Computed values

formula	system	theory	remark	result
Cu2O(100) with 5.6 bridging OH per nm² (a model of copper's native oxide)	reaction [C4H10O3P]* + Ru(tmm)(CO)3 → [C4H10O3P]Ru(tmm)(CO)2* + CO (Ru(tmm)(CO)3 = tricarbonyl(trimethylenemethane)ruthenium) at a full inhibitor layer of butylphosphonic acid (bound by BuPO3H2 + OH* → PC4H10O3* + H2O; 5.6 per nm²), less one molecule per cell,, 1.43 nm² cell	r2SCAN+rVV10	not checked against measurements; from a constrained structure, not a true saddle; other bonds change too; the reference layer relaxed to a lower form	transition-state energy (relative to the separated reactants) 3.94 eV; activation barrier (from the adsorbed state) 4.57 eV
amorphous HfO2 with 6.7 OH per nm²	reaction O-H* + HfCp2Me2 → O-Hf(C5H5)2Me* + CH4 (HfCp2Me2 = bis(cyclopentadienyl)dimethylhafnium) at a full inhibitor layer of bis(dimethylamino)dimethylsilane (bound by SiMe2(NMe2)2 + H* → SiC4H12N* + C2H7N; 1.7 per nm²), less one molecule per cell,, 1.19 nm² cell	optB88-vdW//r2SCAN+rVV10	not checked against measurements; one patch of a glass that a learned potential made	transition-state energy (relative to the separated reactants) -0.28 eV; activation barrier (from the adsorbed state) 1.08 eV; shift of the transition-state energy by the inhibitor (inhibited less uninhibited surface, each at its best site) 0.18 eV; reaction energy (from the separated reactants to the adsorbed products) -2.61 eV; reaction energy (from the separated reactants to the separated products) -2.31 eV
amorphous SiO2	reaction Si-O + HBr → Si-Br + H-O of one molecule with one Si-O bond, at one 1.6 Å bond picked as typical, with the attacked Si bonded to 4 O, and the leaving O to 2 Si at an angle of 165° to the bond	r2SCAN+rVV10	barely checked against measurements; a learned potential made the glass; probably about 0.2 eV too low, to judge by coupled cluster on molecules; the attacked bond doesn't fully break	transition-state energy (relative to the free gas and the empty glass) 1.77 eV; activation barrier (from the molecule's lowest state beside the bond) 2.22 eV
amorphous WO$_3$, OH coverage 4.1 nm⁻² (native WOx model)	reaction [C4H9O3P]H* + MoCl5 → [C4H9O3P]MoCl4* + HCl at a full inhibitor layer of butylphosphonic acid (bound by BuPO3H2 + OH* → PC4H10O3* + H2O; 1.4 per nm²), less one molecule per cell,, 1.46 nm² cell	HSE06-D3(BJ)//r2SCAN+rVV10	not checked against measurements; from a constrained structure, not a true saddle; one patch of a glass that a learned potential made; the true top may be higher	transition-state energy (relative to the separated reactants) -0.63 eV; activation barrier (from the adsorbed state) 0.69 eV
bare Cu(111) surface	reaction RuO4 → RuO3* + O* at a full inhibitor layer of iodoethane (bound by EtI → C2H5* + I*; 2.7 per nm²), less one molecule per cell,, 1.48 nm² cell	optB88-vdW//r2SCAN+rVV10	not checked against measurements	transition-state energy (relative to the separated reactants) -2.15 eV; activation barrier (from the adsorbed state) 0.74 eV; shift of the transition-state energy by the inhibitor (inhibited less uninhibited surface, each at its best site) -0.26 eV; reaction energy (from the separated reactants to the adsorbed products) -2.39 eV
bare Ru(0001) surface	reaction CoCp(CO)2 → Co(C5H5)(CO)* + CO* (CoCp(CO)2 = dicarbonyl(cyclopentadienyl)cobalt) at a full inhibitor layer of butanethiol (bound by BuSH → C4H9S* + ½ H2; 5.7 per nm²), 1.57 nm² cell	optB88-vdW//r2SCAN+rVV10	not checked against measurements; a spectator ligand has slipped on or left its metal; the inhibitors move aside, over an unknown barrier; the top may be a constrained point on the way into the layer	transition-state energy (relative to the separated reactants) 2.37 eV; activation barrier (from the adsorbed state) 2.89 eV
bare W(110) surface	reaction MoCl5 → MoCl4* + Cl* at a full inhibitor layer of butyltrihydroxysilane (bound by Si(nBu)(OH)3 → SiC4H11O3* + ½ H2; 5.4 per nm²), 1.48 nm² cell	optB88-vdW//r2SCAN+rVV10	not checked against measurements; from a constrained structure, not a true saddle; the inhibitors move aside, over an unknown barrier	transition-state energy (relative to the separated reactants) 4.02 eV; shift of the transition-state energy by the inhibitor (inhibited less uninhibited surface, each at its best site) 10.02 eV
Si$_3$N$_4$ (amorphous)	reaction Si-N + H2 → Si-H + H-N of one molecule with one Si-N bond, at one 1.66 Å bond picked for a low transition state and for a low product, with the attacked Si bonded to 4 N, and the leaving N to 2 Si at an angle of 113° to the bond	rev-vdW-DF2 on r2SCAN+rVV10 geometries	barely checked against measurements; a learned potential made the glass; probably about 0.2 eV too low, to judge by coupled cluster on molecules; the attacked bond doesn't fully break	transition-state energy (relative to the free gas and the empty glass) 1.77 eV; activation barrier (from the molecule's lowest state beside the bond) 0.17 eV
bare Mo(110) surface	reaction [C2H5O]* + Mo(NtBu)2(NMe2)2 → NMe2* + [C2H5O]Mo(NtBu)2(NMe2) (Mo(NtBu)2(NMe2)2 = bis(tert-butylimido)bis(dimethylamido)molybdenum) at a full inhibitor layer of ethanol (bound by EtOH → C2H5O* + ½ H2; 5.9 per nm²), less one molecule per cell,, 1.54 nm² cell	optB88-vdW//r2SCAN+rVV10	not checked against measurements; a lower path may exist; an unconfirmed saddle; the reference layer relaxed to a lower form	transition-state energy (relative to the separated reactants) 1.87 eV; activation barrier (from the adsorbed state) 2.84 eV
fluorosilicate glass (SiOF) with 7% F (modelled as Si36F8O68)	reaction Si-F + HF → Si-F + HF of one molecule with one Si-F bond, at one 1.59 Å bond picked as typical, with the attacked Si bonded to 1 F and 3 O, and the leaving F to 1 Si	r2SCAN on r2SCAN+rVV10 geometries	barely checked against measurements; the glass is a bond-switching model; probably about 0.2 eV too low, to judge by coupled cluster on molecules	transition-state energy (relative to the free gas and the empty glass) 1.27 eV; activation barrier (from the molecule's lowest state beside the bond) 1.64 eV
pristine TiN(100)	reaction [C5H4N]* + Ru(PhEt)(Et-chd) → [C5H4N]Ru(PhEt)* + Et-chd (Ru(PhEt)(Et-chd) = (1-ethyl-1,4-cyclohexadiene)(ethylbenzene)ruthenium) at a full inhibitor layer of pyridine (bound by pyridine → C5H4N* + ½ H2; 4.5 per nm²), 1.78 nm² cell	optB88-vdW//r2SCAN+rVV10	not checked against measurements; from a constrained structure, not a true saddle	transition-state energy (relative to the separated reactants) 5.35 eV
bare Pt(111)	reaction Hf(MeCp)2Me2 → Hf(MeCp)Me2* + MeCp* (Hf(MeCp)2Me2 = dimethylbis(methylcyclopentadienyl)hafnium), 1.07 nm² cell	optB88-vdW//r2SCAN+rVV10	r2SCAN+rVV10 missed its lab check on barriers; a higher saddle may lie on the way; crowded by its periodic images; its electronic state is in doubt; the saddle may be that of another motion	transition-state energy (relative to the separated reactants) -1.74 eV
amorphous TiO$_2$ film surface with an areal OH density of 4.1/nm²	reaction MoCl5 → MoCl4* + Cl* at a full inhibitor layer of butanethiol (bound by BuSH + OH* → C4H9S* + H2O; 2.7 per nm²), 1.46 nm² cell	HSE06-D3(BJ)//r2SCAN+rVV10	not checked against measurements; from a constrained structure, not a true saddle; one patch of a glass that a learned potential made	transition-state energy (relative to the separated reactants) -0.83 eV; activation barrier (from the adsorbed state) 1.00 eV; shift of the transition-state energy by the inhibitor (inhibited less uninhibited surface, each at its best site) 0.74 eV
amorphous Al$_2$O$_3$ film surface with an areal OH density of 7.2/nm²	reaction [C6H5O]* + MoCl5 → Cl* + [C6H5O]MoCl4 at a full inhibitor layer of phenol (bound by phenol + OH* → C6H5O* + H2O; 3.6 per nm²), less one molecule per cell,, 1.11 nm² cell	optB88-vdW//r2SCAN+rVV10	not checked against measurements; from a constrained structure, not a true saddle; one patch of a glass that a learned potential made; the products lie above the transition state; the slab has a lower form	transition-state energy (relative to the separated reactants) -0.47 eV
hydroxylated m-ZrO$_2$($\bar{1}$11) slab carrying 4.5 bridging OH per nm²	reaction O-H* + Hf(NMe2)4 → O-Hf(NMe2)3* + HNMe2 (Hf(NMe2)4 = tetrakis(dimethylamido)hafnium) at a full inhibitor layer of butanethiol (bound by BuSH + OH* → C4H9S* + H2O; 3.0 per nm²), 1.33 nm² cell	optB88-vdW//r2SCAN+rVV10	not checked against measurements	transition-state energy (relative to the separated reactants) 0.23 eV; activation barrier (from the adsorbed state) 1.52 eV; shift of the transition-state energy by the inhibitor (inhibited less uninhibited surface, each at its best site) 2.45 eV; reaction energy (from the separated reactants to the adsorbed products) -0.71 eV; reaction energy (from the separated reactants to the separated products) -0.65 eV
amorphous SiCN:H dielectric whose H atomic fraction is 39% (represented by Si$_{36}$N$_{22}$C$_{28}$H$_{54}$)	reaction Si-CH3 + NH3 → Si-NH2 + CH4 of one molecule with one Si-CH3 bond, at one 1.87 Å bond picked as typical, with the attacked Si bonded to 1 N and 3 C, and the leaving C to 3 H and 1 Si at angles of 105°, 113° and 116° to the bond	rev-vdW-DF2 on r2SCAN+rVV10 geometries	barely checked against measurements; the glass is a bond-switching model; probably about 0.2 eV too low, to judge by coupled cluster on molecules	transition-state energy (relative to the free gas and the empty glass) 2.21 eV; activation barrier (from the molecule's lowest state beside the bond) 0.85 eV
bare Co(0001) surface	reaction Ru(tmm)(CO)3 → Ru(tmm)(CO)2* + CO* (Ru(tmm)(CO)3 = tricarbonyl(trimethylenemethane)ruthenium) at a full inhibitor layer of aniline (bound by aniline → C6H6N* + ½ H2; 2.0 per nm²), less one molecule per cell,, 1.47 nm² cell	r2SCAN+rVV10	not checked against measurements; from a constrained structure, not a true saddle	transition-state energy (relative to the separated reactants) -3.55 eV; shift of the transition-state energy by the inhibitor (inhibited less uninhibited surface, each at its best site) -0.87 eV
hydrogenated amorphous silicon nitride (SiN:H) with 20% H (modelled as Si44N62H26)	reaction Si-N + NH3 → Si-NH2 + H-N of one molecule with one Si-N bond, at one 1.78 Å bond picked for a low transition state, with the attacked Si bonded to 1 H and 3 N, and the leaving N to 3 Si at angles of 107° and 120° to the bond	rev-vdW-DF2 on r2SCAN+rVV10 geometries	barely checked against measurements; the glass is a bond-switching model; probably about 0.2 eV too low, to judge by coupled cluster on molecules	transition-state energy (relative to the free gas and the empty glass) 0.35 eV; activation barrier (from the molecule's lowest state beside the bond) 0.08 eV
borosilicate glass with an atomic ratio B:Si = 4:15 (modeled as Si$_{30}$B$_8$O$_{72}$)	reaction Si-O + H2O → Si-OH + H-O of one molecule with one Si-O bond, at one 1.63 Å bond picked as typical, with the attacked Si bonded to 4 O, and the leaving O to 2 Si at an angle of 124° to the bond	r2SCAN on r2SCAN+rVV10 geometries	barely checked against measurements; the glass is a bond-switching model; probably about 0.2 eV too low, to judge by coupled cluster on molecules; a higher saddle may lie on the way	transition-state energy (relative to the free gas and the empty glass) 1.41 eV; activation barrier (from the molecule's lowest state beside the bond) 1.85 eV
clean C54-TiSi$_2$(001) surface	reaction Hf(NEtMe)4 → Hf(NEtMe)3* + NEtMe* (with further changes of bonds; Hf(NEtMe)4 = tetrakis(ethylmethylamido)hafnium), 1.57 nm² cell	rev-vdW-DF2//r2SCAN+rVV10	r2SCAN+rVV10 missed its lab check on barriers; its electronic state is in doubt; other bonds change too; the saddle may be that of another motion; the slab has a lower form	transition-state energy (relative to the separated reactants) -2.55 eV
Si$_2$N$_2$O (amorphous)	reaction Si-O + HF → Si-F + H-O of one molecule with one Si-O bond, at one 1.63 Å bond picked for a low transition state, with the attacked Si bonded to 3 O and 1 N, and the leaving O to 2 Si at an angle of 122° to the bond	rev-vdW-DF2 on r2SCAN+rVV10 geometries	barely checked against measurements; a learned potential made the glass; probably about 0.2 eV too low, to judge by coupled cluster on molecules; the attacked bond doesn't fully break	transition-state energy (relative to the free gas and the empty glass) 0.38 eV; activation barrier (from the molecule's lowest state beside the bond) 0.91 eV